First-principles data

Formula	Symmetry	Case	Functional	Remark	Result
gaseous Hf(NMe2)3(OiPr)	-	name: tris(dimethylamido)(isopropoxo)hafnium	G0W0@ωB97X-D3(BJ)//ωB97X-D3(BJ)	not checked against measurements	vertical ionization energy from occupied level 7 (counted from the HOMO, degenerate levels as one) 13.6 eV; vertical ionization energy from occupied level 8 (counted from the HOMO, degenerate levels as one) 14.7 eV; vertical ionization energy from occupied level 9 (counted from the HOMO, degenerate levels as one) 15.2 eV; vertical ionization energy from occupied level 10 (counted from the HOMO, degenerate levels as one) 15.3 eV; vertical ionization energy from occupied level 11 (counted from the HOMO, degenerate levels as one) 15.7 eV; vertical ionization energy from occupied level 12 (counted from the HOMO, degenerate levels as one) 16.0 eV
protonolysis reaction SnCl4 + (CH3)3CNH2 → Sn((CH3)3CNH)Cl3 + HCl in the gas phase	-	-	ωB97X-D3(BJ)	-	d(Sn-Cl) for the reacting bond of reactant 1 2.28 angstrom; Mayer bond order of the first reactant's reacting tin–chlorine bond 1.04; Hirshfeld partial charge on the Sn atom of the first reactant 0.56 e; reacting H-N bond distance in reactant 2 1.02 angstrom; H–N Mayer bond order in the second reactant (reacting bond) 0.99
hexagonal SiC (4H, P6₃mc) with 3.0×10²¹ V atoms/cm³ occupying 6.25% of the Si positions	-	periodic array of neutral dopants, site beside 4 C (quasi-cubic), at the undoped r2SCAN lattice, no spin-orbit coupling	r²SCAN	not checked against measurements	calculated mean energy of the majority-spin V d level in the gap above the valence band edge 1.58 eV; calculated bottom of the majority-spin V d level in the gap, above the valence band edge 1.37 eV; calculated top of the majority-spin V d impurity band in the band gap, measured from the valence band maximum 1.90 eV; filling fraction of the majority-spin V d state in the bandgap 50 %; localization on V of the majority-spin V d level in the gap 83 %
amorphous In-Ga-Zn oxide (In:Ga:Zn = 1:2:1)	-	O atom (bonded to 2 In and 1 Ga; 2.10 Å from the defect) at interstitial H (charge -1; as a hydroxyl; nearest metals Ga at 2.5 Å, Ga at 2.5 Å, Ga at 2.8 Å, In at 2.8 Å and In at 3.0 Å)	r²SCAN	not checked against measurements; a learned potential made the glass; it may ionize in a larger cell; metals trap two of the electrons, and in HSE06 such forms are almost never as stable as charge +1; includes a lasting rearrangement of the glass; without the cell's charged background, about 0.2 eV higher per unit of positive charge; with the core hole its sign may differ	initial-state O 1s core-level shift (CLS) from the mean O binding energy in the defect-free film 0.26 eV; initial-state ΔBE(O 1s) vs. the same atom without the defect 0.12 eV
a-InZnO (In:Zn = 5:1)	-	In atom (neighbours O at 2.08, 2.13, 2.18 and 2.24 Å; H at 1.80 Å; nearest metal Zn at 3.10 Å; 1.8 Å from the defect) at two interstitial H from a split H2 (charge 0; as one H on metal and a hydroxyl; the metals nearest to either H are In at 1.8 Å, Zn at 2.3 Å, In at 2.6 Å, In at 2.8 Å and In at 3.2 Å)	r²SCAN	not checked against measurements; a learned potential made the glass; with the core hole its sign may differ	initial-state In 1s core-level shift (CLS) from the mean In binding energy in the defect-free film -0.31 eV; initial-state ΔBE(In 1s) vs. the same atom without the defect -0.64 eV
interstitial O near the interface of amorphous Al2O3 on amorphous InGaZnO4	-	2.3 Å into the amorphous Al2O3 from interface 1, bonded to 1 Al + 1 In + 1 O at charge +1, bonded to 2 Al + 1 In at charge -2	r²SCAN	one site in one model; includes a wider rearrangement of the stack; the defect moves or rebonds away from this site; not converged with the cell's size; its depth differs with its charge; the same calculation in HSE06 missed its lab check	effective U for charge state -1 0.10 eV
W-doped Zn2SnO4 (P4122) with 6.25% of the Sn sites substituted (7.7×10²⁰ cm⁻³)	-	periodic charge-neutral doping, pristine r2SCAN lattice constants, SOC not included	TASK on r²SCAN geometries	not checked against measurements; dopant states pin the Fermi level, so the carrier count is an estimate	calculated mean energy of the majority-spin W d level in the gap above the valence band edge 2.93 eV; calculated bottom of the majority-spin W d level in the gap, above the valence band edge 2.89 eV; calculated top of the majority-spin W d impurity band in the band gap, measured from the valence band maximum 2.97 eV; filling fraction of the majority-spin W d state in the bandgap 100 %; localization on W of the majority-spin W d level in the gap 70 %
cubic indium monophosphide	F-43m, #216	substitutional tungsten impurity at the indium site, neutral charge state with 1 unpaired electron	HSE	from a small supercell, whose images affect the defect strongly	smallest eigenvalue of the on-site force-constant matrix of W 18.6 eV/Å²; W self-force constant in the principal direction of intermediate stiffness 19.3 eV/Å²; largest eigenvalue of the on-site force-constant matrix of W 19.3 eV/Å²
a-GaZnO (Ga:Zn = 5:1)	-	O atom (bonded to 3 Ga and 1 Zn; 2.72 Å from the defect) at an O vacancy holding one H (charge -1; as H on metal; the missing O was bonded to 3 Ga; nearest metals Ga at 1.6 Å, Ga at 1.7 Å, Ga at 2.2 Å, Ga at 3.2 Å and Ga at 3.3 Å)	r²SCAN	not checked against measurements; a learned potential made the glass; metals trap two of the electrons; without the cell's charged background, about 0.2 eV higher per unit of positive charge; with the core hole its sign may differ	initial-state O 1s core-level shift (CLS) from the mean O binding energy in the defect-free film -0.01 eV; initial-state ΔBE(O 1s) vs. the same atom without the defect -0.09 eV
otherwise H-covered Ge(001)-2×1	-	reaction SbCl3(g) → SbCl2* + Cl* (dissociative adsorption) at the two atoms of one dimer (bare Ge and bare Ge), 2.56 nm² cell	r²SCAN+rVV10	-	zero-point vibrational contribution to ΔE_ads in the pre-reaction state 0.01 eV; zero-point correction to ΔE_rxn, from the separated reactants to the product 0.03 eV
GaN(0001), with three F for every four top Ga atoms	-	reaction Ga(Me2amd)* + F* + H(Me2amd)(g) → Ga(Me2amd)2* + HF(g) (Me2amd = N,N'-dimethylacetamidinate) at a top Ga atom (originally bonded to 3 N and 3 F), 1.40 nm² cell	rev-vdW-DF2//r²SCAN+rVV10	not checked against measurements; a state may be metastable; the polar slab has an unscreened field	ΔE of ligand uptake 2.78 eV
H2O* scission to OH* + H* on Si-terminated PtSi (011) (axis convention b < a < c) precovered by 15.8 Si nm⁻²	-	supercell area of 1.58 nm²	r²SCAN+rVV10//rev-vdW-DF2	the same calculation in rev-vdW-DF2 missed its lab check on clean surfaces' barriers; the surface itself rearranges; the search may have missed a lower arrangement of the layer	transition-state energy relative to the adsorbed reactant 0.06 eV; apparent activation barrier, referenced to the gas-phase reactant -0.24 eV; change in transition-state energy from the clean surface, with both energies relative to the gas 0.16 eV